First-principles data

Formula	Space group	System	Method	Remark	Result
ordered NbPtGe0.5Si0.5	#26	-	LAK	-	N(E) within ~0.4 eV of EF 0.509 states/eV per atom
Cu2CdGeS2Te2	#40	+2.4% (100) biaxial strain, out-of-plane dimension fixed	WC	-	N(E) within ~0.4 eV of EF 0.184 states/eV per atom
ordered Y2PTe0.25Se0.75	#44	pressurized to 0.5 GPa	r²SCAN	-	N(E) within ~0.4 eV of EF 0.354 states/eV per atom
CrTa4NbB6	#10	at the lattice parameters of CrTa4NbC6	HISS	-	N(E) within ~0.4 eV of EF 0.182 states/eV per atom
Ta6CrOsRu4	Immm	-	PBEsol	-	N(E) within ~0.4 eV of EF 0.878 states/eV per atom
TaTcIrAl	#131	-	optB88-vdW	-	N(E) within ~0.4 eV of EF 0.176 states/eV per atom
SnSi4C	P3m1	-1% biaxial strain in the (0001) plane	r2SCAN+rVV10	-	N(E) within ~0.4 eV of EF 0.207 states/eV per atom; strain energy 1.563 meV/atom; average of the two in-plane principal stresses (tension taken as positive) -1.456 GPa
C12H8Br2AuN4	#2	-	r²SCAN	doubtful: a missing or small moment may come from starting with too little spin, or none	N(E) within ~0.4 eV of EF 0.104 states/eV per atom